Computed values

FeIn4 (space group Im-3m), magnetic moments in a 120° spiral by rVV10 => electronic DOS in a window of about ±0.4 eV centered on the Fermi energy 0.730 states/eV per atom, maximum site-projected spin moment 1.721 Bohr magnetons
Cs2K3AuO2Te (space group P-4m2) by HSE => calculated band gap 2.42 eV
In4AuSb5 (space group R-3m) by r²SCAN => density ρ 7.712 g/cm3, mean nearest-neighbor separation 2.950 Å, a-axis lattice constant 4.278 Å, unit cell dimension c 51.56 Å, mean distance d_avg of the 6 nearest atoms from the Au site 2.824 Å
Sr3SnSe (space group Pm-3m) by optB86b-vdW => cell volume per atom 38.4 Å³/atom
chalcopyrite zinc silicon diarsenide by r²SCAN => calculated minimum direct band gap 1.426 eV [lab value: smallest direct gap = 2.13 eV (300 K, A transition, electroreflectance)]
Ca3Fe2O5Cl2 (space group I4/mmm) by r²SCAN-L => electronic DOS in a window of about ±0.4 eV centered on the Fermi energy 0.299 states/eV per atom, spin polarization ratio near the Fermi energy -31.11 %, maximum site-projected spin moment 3.438 Bohr magnetons
Sr2MnF6 (space group Cmce) by SevenNet-0 (machine-learned potential) => lowest q = 0 optical phonon frequency ν_opt (minus sign if imaginary) -86.09 cm⁻¹
Zr2TiPt4Si4 (space group Immm), uniaxial strain ε = -2.4% along [010] by r²SCAN+SOC => electronic DOS in a window of about ±0.4 eV centered on the Fermi energy 0.335 states/eV per atom
PbGe3SSe3 (space group Cm) by r²SCAN (remark: doubtful: it relaxed to a cell whose proportions differ from the given one's by over 8%) => cell volume per atom 24.8 Å³/atom
TeAsI (space group P21/m), +2.4% biaxial strain in the (100) plane by PET-OMat-S+D3(BJ) (machine-learned potential) => strain energy per atom 5.840 meV/atom, ⟨σ_∥⟩ (tension positive) 1.140 GPa
Ta2Co (space group I4/mcm) by DFT-LDA => electronic DOS in a window of about ±0.2 eV centered on the Fermi energy 0.844 states/eV per atom
Ca2CrO3Br (space group P4/nmm) by PBEsol+SOC (remark: not the ground state) => net magnetic moment μ 0.43 μ_B/atom
ScNiBi2 (space group P4/nmm), at a pressure of 0.5 GPa by mBEEF => electronic DOS in a window of about ±0.2 eV centered on the Fermi energy 0.572 states/eV per atom
Au2ZnO4 (space group I41/a) by r²SCAN (remark: doubtful) => formation enthalpy -0.59 eV atom⁻¹
SnSTe (space group P3m1) by HSE06+D3(BJ) => calculated band gap 0.00 eV
MgCdNi4Ga2 (space group Cmmm) by HSE03 => electronic DOS in a window of about ±0.2 eV centered on the Fermi energy 0.446 states/eV per atom